Calculated properties

| Crystal | System | Functional | Remark | out-of-plane internal field E_int in the film (positive if parallel to the polarization) [MV/cm] |
|---|---|---|---|---|
| short-circuited TiN(111)/wz-GaN(0001)/TiN(111) heterostructure with each electrode terminated by its Ti plane | single-domain film of 8 cation layers, sharp interfaces, rocksalt TiN electrodes strained to the film lattice | LDA on r2SCAN+rVV10 geometries | not checked against measurements; the electrode is strained by up to 6.6%; carriers spilled into the film in r2SCAN+rVV10, so barriers and fields reflect a pinned band edge, not the interface | 3.2 |
| TiN/o-Hf0.5Zr0.5O2/TiN stack in short circuit ((001)-oriented Pca2_1 film, Ti-terminated (111) electrodes) | 8 cation planes thick, ordered alloy, rock-salt TiN strained to fit the film, abrupt single-domain model, polarization counted from cubic fluorite, with 1 O removed for each outermost cation at its top interface, polarized toward the top interface | RPBE on r2SCAN+rVV10 geometries | not checked against measurements; a band edge is near the Fermi level in r2SCAN+rVV10, so carriers may spill into the film | -3.3 |
| W/o-Hf0.5Zr0.5O2/W stack in short circuit ((001)-oriented Pca2_1 film, (110)-oriented metal) | 8 cation planes thick, ordered alloy, bcc W strained to fit the film, abrupt single-domain model, polarization counted from cubic fluorite, with Nb in place of all the outermost cations and 1/2 O added for each outermost cation at its top interface, polarized toward the top interface | r2SCAN+rVV10 | not checked against measurements | -0.2 |
| (001)-oriented SrRuO3/P4mm-BaTiO3/SrRuO3 heterostructure with RuO2-terminated electrodes under short-circuit boundary conditions | 9 cation planes thick, ending in BaO, cubic perovskite SrRuO3 strained to fit the film, abrupt single-domain model, polarity named as it started | PBEsol on r2SCAN+rVV10 geometries | not checked against measurements; the film is so thin that its interfaces distort its middle; the film lost most of its polarization as it relaxed | -0.4 |
| Ru/o-Hf0.5Zr0.5O2/Ru stack in short circuit ((111)-oriented Pca2_1 film, (0001)-oriented metal) | 6 cation planes thick, ordered alloy, hcp Ru strained to fit the film, abrupt single-domain model, polarization counted from cubic fluorite, with 1/2 O removed and 1/2 F added for each outermost cation at its top interface, polarized away from the top interface | TASK on r2SCAN+rVV10 geometries | not checked against measurements | 3.3 |
| a shorted capacitor of wurtzite AlN (0001) between Ru(0001) electrodes | 12 cation planes thick, hcp Ru strained to fit the film, abrupt single-domain model | LDA on r2SCAN+rVV10 geometries | not checked against measurements; sensitive to the k-mesh | 0.6 |
| (001)-oriented SrRuO3/P4mm-KNbO3/SrRuO3 heterostructure with SrO-terminated electrodes under short-circuit boundary conditions | thickness 17 cation planes, terminated by NbO2, SrRuO3 in the cubic perovskite structure strained to match the ferroelectric, abrupt junctions, single-domain state | LDA on r2SCAN+rVV10 geometries | not checked against measurements; carriers spilled into the film in r2SCAN+rVV10, so barriers and fields reflect a pinned band edge, not the interface | -1.6 |
| shorted MIM capacitor with a wurtzite AlN(0001) dielectric and Pt(111) electrodes | 6 cation layers thick, fcc Pt strained to match the film, abrupt interfaces, single domain | TASK on r2SCAN+rVV10 geometries | not checked against measurements; the film is so thin that its interfaces distort its middle; an electrode reconstructed | 0.3 |